Ba3In2P4 (space group C2/c), at 300 K by r²SCAN+rVV10 -> κ_L along a in a single 100 nm grain 1.1 W/(m·K), κ_L along b in a single 100 nm grain 1.1 W/(m·K), lattice thermal conductivity along the c axis within a single 100 nm grain 0.97 W/(m·K)
cubic Ba2InOsO6 (space group Fm-3m), at 600 K by r2SCAN -> cubic force at classical thermal amplitudes (% of harmonic) 25, percentage of the inverse lifetime of heat-carrying phonons due to four-phonon collisions 25, wave-like tunneling share of κ_L in percent 16
GeS2 (space group P42/nmc), at 300 K by r²SCAN+rVV10 -> lattice thermal conductivity (k_L) 25 W/(m·K), isotopically pure κ_ph 27 W/(m·K), lattice thermal conductivity at a grain size of 100 nm 16 W/(m·K), thermal diffusivity of the lattice 15 mm²/s, C_V 1.64 MJ/(m³ K), heat-capacity-weighted phonon–phonon linewidth in per cent of frequency 0.76
AgVF6 (space group P42/mcm) by r²SCAN + SOC (remark: The undoped crystal's own electrons and holes change the coefficient by 10 μV/K or more up to 10¹⁹ per cm³ at 900 K, and the second set's often at heavier doping and lower temperature too. Those values hang on the gap, and on giving electrons and holes the same relaxation time. r2SCAN usually makes a gap too narrow. HSE06 gives these bands a gap of 2.40 eV; The holes are so heavy that they may hop rather than move in bands, which the calculation assumes) -> conductivity-to-relaxation-time ratio (undoped, a direction, 600 K) 7.5e-05 ×10¹⁸ per Ω m s, conductivity-to-relaxation-time ratio (undoped, a direction, 900 K) 0.0048 ×10¹⁸ per Ω m s, undoped electrical conductivity over relaxation time along the c axis at 600 K 8.1e-05 ×10¹⁸ per Ω m s, undoped electrical conductivity over relaxation time along the c axis at 900 K 0.0053 ×10¹⁸ per Ω m s
LaAgOS (space group P4/nmm) by r2SCAN -> wavenumber of the most intense Raman band 106 cm-1, integrated intensity of the strongest Raman line as a percentage of the total 27, scattering efficiency of the strongest Raman line 540 ×10⁻⁹ per cm per sr, Raman scattering efficiency dS/dΩ summed over all modes 2100 ×10⁻⁹ per cm per sr, average electronic permittivity ε_el 6.23
Ba2MgGe2O7 (space group P-421m) by r2SCAN (remark: signs depend on the cell's orientation) -> electronic contribution to the Pockels coefficient r41 -0.02 pm/V, electronic contribution to the Pockels coefficient r63 -0.02 pm/V
trigonal WMo2Se2S4 (space group P3m1), free carriers (electrons) by r²SCAN + SOC (remark: The undoped crystal's own electrons and holes change the coefficient by 10 μV/K or more up to 10¹⁹ per cm³ at 900 K, and the second set's often at heavier doping and lower temperature too. Those values hang on the gap, and on giving electrons and holes the same relaxation time. r2SCAN usually makes a gap too narrow. HSE06 gives these bands a gap of 1.08 eV) -> absolute Seebeck coefficient S(T = 300 K) at doping level N = 1e+18 cm⁻³ -500 μV/K, absolute Seebeck coefficient S(T = 300 K) at doping level N = 1e+19 cm⁻³ -301 μV/K, absolute Seebeck coefficient S(T = 300 K) at doping level N = 1e+20 cm⁻³ -110 μV/K, absolute Seebeck coefficient S(T = 300 K) at doping level N = 1e+21 cm⁻³ -49 μV/K
monoclinic Zn2Ge2AsP3 (space group C2) by r2SCAN -> C44 65.9 GPa, C55 46.8 GPa, C66 67.3 GPa, C15 -15.5 GPa, C25 0.9 GPa, C35 14.7 GPa
tetragonal YIn(AsO4)2 (space group I-4m2) by r2SCAN -> highest lattice vibrational frequency 945 cm-1, frequency of the highest longitudinal optical (LO) mode at the Γ point 940 cm-1, average phonon wavenumber 391 cm-1, Debye temp. (from avg. phonon frequency) 749 K, width of the largest phonon bandgap 239 cm-1, zero-point energy 72.7 meV atom⁻¹
BaBOF3 (space group P21/c) by r2SCAN -> average phonon frequency of the Ba atoms 100 cm-1, average phonon frequency of the B atoms 870 cm-1, average phonon frequency of the O atoms 592 cm-1, average phonon frequency of the F atoms 305 cm-1
triclinic C5H6O4 (space group P-1) by r²SCAN+rVV10 -> phonon contribution to the Helmholtz free energy (T = 50 K) 202 meV atom⁻¹, phonon contribution to the Helmholtz free energy (T = 100 K) 201 meV atom⁻¹, phonon contribution to the Helmholtz free energy (T = 200 K) 195 meV atom⁻¹, phonon contribution to the Helmholtz free energy (T = 298 K) 185 meV atom⁻¹, phonon contribution to the Helmholtz free energy (T = 600 K) 135 meV atom⁻¹, phonon contribution to the Helmholtz free energy (T = 1000 K) 31 meV atom⁻¹
orthorhombic silver indium telluride (space group Pna21), free carriers (electrons) by HSE06 + SOC -> absolute Seebeck coefficient S(T = 900 K) at doping level N = 1e+18 cm⁻³ -339 μV/K, absolute Seebeck coefficient S(T = 900 K) at doping level N = 1e+19 cm⁻³ -164 μV/K, absolute Seebeck coefficient S(T = 900 K) at doping level N = 1e+20 cm⁻³ -71 μV/K
tetragonal AgInSiSe4 (space group I-4) by r²SCAN+rVV10 -> Ag RMS displacement per axis at 298 K 0.171 angstrom, In RMS displacement per axis at 298 K 0.124 angstrom, Si RMS displacement per axis at 298 K 0.114 angstrom, Se RMS displacement per axis at 298 K 0.129 angstrom
monoclinic BiAu3O6 (space group C2/m), at 300 K by r2SCAN -> lattice thermal conductivity (k_L) 3.6 W/(m·K), isotopically pure κ_ph 3.6 W/(m·K), lattice thermal conductivity at a grain size of 100 nm 2.8 W/(m·K), thermal diffusivity of the lattice 1.6 mm²/s, C_V 2.26 MJ/(m³ K), heat-capacity-weighted phonon–phonon linewidth in per cent of frequency 3.7
orthorhombic GdTi2O5 (space group Pbam) by r²SCAN+U and HSE06 -> low-frequency dielectric constant 19.5
rhombohedral scandium chloride (space group R-3), free carriers (electrons) by HSE06 + SOC -> absolute Seebeck coefficient S(T = 900 K) at doping level N = 1e+18 cm⁻³ -855 μV/K, absolute Seebeck coefficient S(T = 900 K) at doping level N = 1e+19 cm⁻³ -657 μV/K, absolute Seebeck coefficient S(T = 900 K) at doping level N = 1e+20 cm⁻³ -458 μV/K, absolute Seebeck coefficient S(T = 900 K) at doping level N = 1e+21 cm⁻³ -257 μV/K